Formula	Symmetry	Method	Result
C8H18Cu3N12O6S2	P-1	r²SCAN+rVV10	Nv at 300 K 1.9e+20 cm^-3; energy separation to the next valence band of the same spin 0.02 eV; energy separation between the spin-up and spin-down valence-band maxima 0.17 eV
V4O5(PO4)2	P1	r²SCAN+U	Nv at 300 K 3.7e+20 cm^-3; energy separation to the next valence band of the same spin 0.10 eV; energy separation between the spin-up and spin-down valence-band maxima 1.38 eV
CaAg2AlF8	P2/m	r²SCAN	Nv at 300 K 6.3e+20 cm^-3; energy separation to the next valence band of the same spin 0.18 eV; energy separation between the spin-up and spin-down valence-band maxima 0.34 eV
NaCr2AmO8	I-4m2	r²SCAN	Nv at 300 K 6.9e+20 cm^-3; energy separation to the next valence band of the same spin 0.01 eV; energy separation between the spin-up and spin-down valence-band maxima 1.76 eV
PaPuVO6	P-31c	r²SCAN	Nv at 300 K 7.6e+20 cm^-3; energy separation to the next valence band of the same spin 0.00 eV; energy separation between the spin-up and spin-down valence-band maxima 1.92 eV
vanadium(III) oxyfluoride	Pmn21	r²SCAN+U	Nv at 300 K 4.3e+19 cm^-3; energy separation to the next valence band of the same spin 0.24 eV; energy separation between the spin-up and spin-down valence-band maxima 2.51 eV
CeBiCl6	C2/m	r²SCAN+rVV10	Nv at 300 K 3.4e+21 cm^-3; energy separation to the next valence band of the same spin 2.14 eV; energy separation between the spin-up and spin-down valence-band maxima 2.13 eV
Rb2Pu(PO4)2	P-3	r²SCAN	Nv at 300 K 1.1e+21 cm^-3; energy separation to the next valence band of the same spin 0.09 eV; energy separation between the spin-up and spin-down valence-band maxima 0.86 eV
SrNi(SeO4)2	R-3	r²SCAN+U	Nv at 300 K 4.1e+20 cm^-3; energy separation to the next valence band of the same spin 0.00 eV; energy separation between the spin-up and spin-down valence-band maxima 0.21 eV
MgPaPuO6	P-31c	r²SCAN	Nv at 300 K 2e+20 cm^-3; energy separation to the next valence band of the same spin 0.00 eV; energy separation between the spin-up and spin-down valence-band maxima 0.37 eV
CrV(PO4)2F2	P-1	r²SCAN+U	Nv at 300 K 7.9e+19 cm^-3; energy separation to the next valence band of the same spin 0.29 eV; energy separation between the spin-up and spin-down valence-band maxima 1.03 eV
FrCuUSe3	Cmcm	r²SCAN+rVV10	Nv at 300 K 2.5e+20 cm^-3; energy separation to the next valence band of the same spin 0.00 eV; energy separation between the spin-up and spin-down valence-band maxima 0.56 eV
Rb3Y2UTe6	C2/m	r²SCAN+rVV10	Nv at 300 K 4.3e+20 cm^-3; energy separation to the next valence band of the same spin 0.00 eV; energy separation between the spin-up and spin-down valence-band maxima 1.28 eV
PuS2Cl2	C2/m	r²SCAN+rVV10	Nv at 300 K 7.1e+20 cm^-3; energy separation to the next valence band of the same spin 0.02 eV
Li5CrBr2Cl6	Cmmm	r²SCAN+U	Nv at 300 K 9.2e+19 cm^-3; energy separation to the next valence band of the same spin 0.16 eV; energy separation between the spin-up and spin-down valence-band maxima 0.17 eV
Rb4Pa3NpS12	Im-3m	r²SCAN+rVV10	Nv at 300 K 1.7e+20 cm^-3; energy separation to the next valence band of the same spin 0.00 eV; energy separation between the spin-up and spin-down valence-band maxima 0.03 eV
RbEuCr2O8	C2/m	r²SCAN	Nv at 300 K 4.4e+20 cm^-3; energy separation to the next valence band of the same spin 0.01 eV; energy separation between the spin-up and spin-down valence-band maxima 0.42 eV
C2H4CuN8O2	P-1	r²SCAN+rVV10	Nv at 300 K 5.2e+20 cm^-3; energy separation to the next valence band of the same spin 0.06 eV; energy separation between the spin-up and spin-down valence-band maxima 0.40 eV
Rb3NpO4	P2/c	r²SCAN	Nv at 300 K 7.4e+20 cm^-3; energy separation to the next valence band of the same spin 0.05 eV; energy separation between the spin-up and spin-down valence-band maxima 1.75 eV
NpBrCl4	P-1	r²SCAN+rVV10	Nv at 300 K 3.7e+20 cm^-3; energy separation to the next valence band of the same spin 0.01 eV; energy separation between the spin-up and spin-down valence-band maxima 0.31 eV
GaMo4Te4Se4	F-43m	r²SCAN	Nv at 300 K 9.3e+19 cm^-3; energy separation to the next valence band of the same spin 0.00 eV; energy separation between the spin-up and spin-down valence-band maxima 0.07 eV
Cs3K2HgF9	P-3m1	r²SCAN	Nv at 300 K 7.5e+20 cm^-3; energy separation to the next valence band of the same spin 0.00 eV; energy separation between the spin-up and spin-down valence-band maxima 0.10 eV
Cs3Ta2Ni3S8	C2	r²SCAN+rVV10	Nv at 300 K 2.9e+20 cm^-3; energy separation to the next valence band of the same spin 0.22 eV; energy separation between the spin-up and spin-down valence-band maxima 0.43 eV
KSrCoCl5	C2/c	r²SCAN+U+rVV10	Nv at 300 K 5.9e+20 cm^-3; energy separation to the next valence band of the same spin 0.00 eV; energy separation between the spin-up and spin-down valence-band maxima 0.23 eV
CsMo(AsO4)2	P-1	r²SCAN+U	Nv at 300 K 4.1e+20 cm^-3; energy separation to the next valence band of the same spin 1.05 eV; energy separation between the spin-up and spin-down valence-band maxima 1.13 eV
AgCd5Cl12	C2/m	r²SCAN+rVV10	Nv at 300 K 1.3e+21 cm^-3; energy separation to the next valence band of the same spin 0.01 eV
Ag2MgMn2O6	R-3	r²SCAN+U	Nv at 300 K 2.9e+20 cm^-3; energy separation to the next valence band of the same spin 0.19 eV; energy separation between the spin-up and spin-down valence-band maxima 0.23 eV
Gd3Mg2Sb3O14	R-3m	r²SCAN	Nv at 300 K 7.1e+19 cm^-3; energy separation to the next valence band of the same spin 0.11 eV; energy separation between the spin-up and spin-down valence-band maxima 0.09 eV
ZnNiCr4S8	F-43m	r²SCAN	Nv at 300 K 4.9e+19 cm^-3; energy separation to the next valence band of the same spin 0.58 eV; energy separation between the spin-up and spin-down valence-band maxima 0.26 eV
Cr2PaTiO8	I-4m2	r²SCAN+U	Nv at 300 K 9.8e+19 cm^-3; energy separation to the next valence band of the same spin 0.02 eV; energy separation between the spin-up and spin-down valence-band maxima 1.39 eV
RbGdP2S6	P-1	r²SCAN+rVV10	Nv at 300 K 5.7e+19 cm^-3; energy separation to the next valence band of the same spin 0.16 eV; energy separation between the spin-up and spin-down valence-band maxima 0.01 eV
nickel metavanadate	C2/c	r²SCAN+U	Nv at 300 K 1.9e+20 cm^-3; energy separation to the next valence band of the same spin 0.02 eV; energy separation between the spin-up and spin-down valence-band maxima 0.09 eV